We ran r²SCAN on Cu6Zn2Ge (space group P-1) and found that its unscreened plasma frequency is 7.22 eV, its root mean square (RMS) electron velocity on the Fermi surface is 9.90 ×10⁵ m/s, its figure of merit ρ0λ is 9.85 ×10⁻¹⁶ Ω m², its smallest principal plasma frequency is 7.03 eV, its highest plasma frequency ωp in any direction is 7.42 eV and its resistivity–mean free path product along the best axis is 9.12 ×10⁻¹⁶ Ω m².